{"formula": "HCOOH* → HCO* + OH* elementary step on ruthenium (10-15) with 1.8 acac ligands per square nanometre", "case": "1.69 nm² cell, acac: acetylacetonate", "xc": "harmonic transition-state theory on RPBE//rev-vdW-DF2", "log₁₀ of the forward rate constant kf (s⁻¹) at 200 °C": 9.1, "log₁₀ of the forward rate constant kf (s⁻¹) at 300 °C": 9.9, "log₁₀ of the forward rate constant kf (s⁻¹) at 400 °C": 10.4, "log₁₀(k_−1/s⁻¹), reverse step, per site with θ = 1 for each reacting adsorbate, T = 300 °C": -0.3}
{"formula": "amorphous HfO2 with 6.7 OH per nm²", "case": "C atom (in C9H17N2Zr; bonded to 3 H and N; C-N 1.47 Å) of the adsorbed product of the step O-H* + ZrCp(NMe2)3 → O-Zr(C5H5)(NMe2)2* + HNMe2, coverage 0.84 per nm²", "xc": "r2SCAN ΔSCF on r2SCAN+rVV10 geometries", "remark": "its lab check passed, but had no case like this; one small patch, and a learned potential made the glass; the product may have lower forms", "C 1s BE (vs. E_vac of the adsorbate-free surface, one-point calibration to experiment) [eV]": 290.08}
{"formula": "monoclinic zirconium oxide", "sg": "P2_1/c", "case": "gallium–carbon complex (Ga_{Zr}–C_{O}), charge 0, spin 1/2, on the O site with 3 Zr at a mean 2.09 Å, about C1 symmetry, nucleus: O with 1 C at 1.43 Å and 3 Zr at 2.17 to 2.30 Å, 1.43 Å from the atom with the most spin", "xc": "r2SCAN on HSE06 geometries", "remark": "this charge is never the stable one; in a test radical the isotropic part was over 25% off the all-electron value", "a_iso(¹⁷O) [MHz]": -20.9, "anisotropic ¹⁷O hyperfine coupling constant b (A∥ = a + 2b) [MHz]": -13.9}
{"formula": "Ta4N5", "sg": "I4/m", "case": "migration of the yttrium interstitial", "xc": "PBEsol on r2SCAN geometries", "remark": "not checked against measurements; a lower path may be missing", "migration barrier Em (∥ [001]) [eV]": 5.46, "upper limit on the migration energy for diffusion in all three dimensions [eV]": 5.59, "highest saddle-point energy along the Y diffusion path relative to bulk Y [eV]": 5.17}
{"formula": "gallium mononitride", "case": "hydrogen–oxygen complex (H_{i}–O_{N}), net spin 1 μB at charge +1 and 0 μB at charge 0, in a metastable form at charge 0", "xc": "HSE06", "remark": "one charge is never the lowest (negative U); the pair isn't bound at some charges; such energies were too low in their lab check", "vertical optical ionization energy, electron to the conduction band, initial charge state 0 [eV]": 1.23, "photon energy of vertical emission on hole capture at charge 0, if radiative [eV]": 1.98}
{"formula": "aqueous-phase hydrolysis of the Si-Ge linkage by H3O⁺ in the SiH2(OH)-GeH3 cluster representing SiGe", "case": "3 further explicit waters, etchant at 1 mol/L, direct path with no adduct", "xc": "ωB97M-V/SMD//B3LYP-D4", "remark": "this method missed its lab check; probably too high, as the hydronium must stay beside the bond; ωB97M-V's barriers for Ge and SiGe are far above those from measured etch rates", "ΔG‡ component at 25 °C from the electronic energy in vacuum [kJ/mol]": 282.1, "continuum solvation contribution to ΔG‡ at 25 °C [kJ/mol]": -214.6, "ZPE contribution to ΔG‡ at 25 °C [kJ/mol]": 8.3, "thermal enthalpy component of the free energy barrier at 25 °C [kJ/mol]": -5.4, "entropy correction (-TΔS) to the Gibbs activation energy at 25 °C [kJ/mol]": 59.3}
{"formula": "amorphous indium-zinc oxide (2:1 In:Zn)", "case": "O atom (neighbours Zn at 1.91 Å (which has 4 O), Zn at 1.92 Å (4 O), In at 2.09 Å (5 O), Zn at 2.11 Å (5 O); 3.36 Å from the defect) at an O vacancy holding one H (charge -1; as H on metal; the missing O was bonded to 3 In; nearest metals In at 1.9 Å, In at 2.0 Å, In at 2.7 Å, Zn at 3.0 Å and Zn at 3.1 Å)", "xc": "r2SCAN", "remark": "not checked against measurements; a learned potential made the glass; it may ionize in a larger cell; metals trap two of the electrons, and in HSE06 such forms are almost never as stable as charge +1; without the cell's charged background, about 0.2 eV higher per unit of positive charge; with the core hole its sign may differ", "O 1s XPS binding energy shift (initial-state approximation) referenced to the mean of all O sites in the defect-free film [eV]": -0.21, "change in the atom's initial-state O 1s binding energy on introducing the defect [eV]": 0.34}
{"formula": "As on Ga's site with added H near the interface of Al2O3 on cation-terminated In0.5Ga0.5As(001)", "case": "3.1 Å into the In0.5Ga0.5As from interface 1, the upper cation-terminated (001) face of In0.5Ga0.5As against Al2O3", "xc": "HSE06", "remark": "one site in one model; shallow levels aren't counted; the passivant doesn't stay bonded at the defect", "stable charge state q for EF anywhere in the In0.5Ga0.5As band gap [e]": 1}